When Al4 Bi1 Se5 (Amm2, no. 38) is calculated with r2SCAN+rVV10, the crystallographic density D<sub>x</sub> is 4.51 g cm⁻³, the energy above the lowest-energy combination of other phases is 19 meV per atom and the atomization energy per atom is 3.91 eV atom⁻¹. We ran r2SCAN+U on NaLiFe<sub>2</sub>O<sub>4</sub> (P4<sub>1</sub>22, No. 91) and found that its crystallographic density D<sub>x</sub> is 4.33 g cm⁻³ and its energy above the lowest-energy combination of other phases is 41 meV per atom. When Zn<sub>2</sub>Al<sub>3</sub>F<sub>13</sub> (R-3m, No. 166) is calculated with PBE, the crystallographic density D<sub>x</sub> is 1.96 g cm⁻³, the energy above the lowest-energy combination of other phases is 41 meV per atom and the atomization energy per atom is 4.60 eV atom⁻¹. We ran r2SCAN on NaFeS<sub>2</sub> (I222, No. 23) and found that its crystallographic density D<sub>x</sub> is 2.26 g cm⁻³, its energy above the lowest-energy combination of other phases is 27 meV per atom and its atomization energy per atom is 3.79 eV atom⁻¹. When Ca<sub>2</sub>PbI<sub>6</sub> (P4<sub>2</sub>/m, No. 84) is calculated with r2SCAN, the crystallographic density D<sub>x</sub> is 3.20 g cm⁻³, the energy above the lowest-energy combination of other phases is 22 meV per atom and the atomization energy per atom is 3.09 eV atom⁻¹. We ran r2SCAN+rVV10 on TlMnF<sub>4</sub> (C2/c, No. 15) and found that its crystallographic density D<sub>x</sub> is 6.32 g cm⁻³, its energy above the lowest-energy combination of other phases is -40 meV per atom and its atomization energy per atom is 4.19 eV atom⁻¹. We ran PBE on Ho3ScO6 (R-3) and found that its crystallographic density D<sub>x</sub> is 7.47 g cm⁻³ and its energy above the lowest-energy combination of other phases is -6 meV per atom. When iron metagermanate (Cc, No. 9) is calculated with r2SCAN+U, the crystallographic density D<sub>x</sub> is 5.98 g cm⁻³ and the energy above the lowest-energy combination of other phases is 114 meV per atom. We ran r2SCAN+rVV10 on MgZn2P2 (R3m) and found that its crystallographic density D<sub>x</sub> is 3.78 g cm⁻³ and its atomization energy per atom is 2.89 eV atom⁻¹. We ran r2SCAN+U on ZnCoF<sub>6</sub> (R-3, No. 148) and found that its crystallographic density D<sub>x</sub> is 4.40 g cm⁻³ and its energy above the lowest-energy combination of other phases is -30 meV per atom. When KNaZn2Sb2 (P-3m1) is calculated with r2SCAN, the crystallographic density D<sub>x</sub> is 4.25 g cm⁻³, the energy above the lowest-energy combination of other phases is -2 meV per atom and the atomization energy per atom is 2.13 eV atom⁻¹. When Mn ferrite (I2<sub>1</sub>2<sub>1</sub>2<sub>1</sub>, No. 24) is calculated with r2SCAN+U, the crystallographic density D<sub>x</sub> is 4.93 g cm⁻³ and the energy above the lowest-energy combination of other phases is 51 meV per atom. Measurements on MnFe2O4 (spinel, Fd-3m) find a density of 5 g/cm³ (X-ray density). When CaY<sub>2</sub>C (P-3m1, No. 164) (without spin polarization) is calculated with r2SCAN, the crystallographic density D<sub>x</sub> is 3.50 g cm⁻³, the atomization energy per atom is 4.76 eV atom⁻¹ and the DOS at E<sub>F</sub> is 1.034 per eV per atom. We ran r2SCAN on Ba<sub>2</sub>Sb (P4/nmm, No. 129) and found that its crystallographic density D<sub>x</sub> is 5.05 g cm⁻³, its energy above the lowest-energy combination of other phases is 36 meV per atom and its atomization energy per atom is 3.28 eV atom⁻¹. In the lab, Ba2Sb (La2Sb type, I4/mmm) shows a density of 5.23 g/cm³ (X-ray diffraction). When H<sub>6</sub>Si<sub>2</sub>O (P2<sub>1</sub>, No. 4) is calculated with r2SCAN+D4, the crystallographic density D<sub>x</sub> is 1.19 g cm⁻³ and the energy above the lowest-energy combination of other phases is 57 meV per atom. We ran r2SCAN on LaSnSbO6 (P6322) and found that its crystallographic density D<sub>x</sub> is 6.11 g cm⁻³, its energy above the lowest-energy combination of other phases is -4 meV per atom and its atomization energy per atom is 5.32 eV atom⁻¹.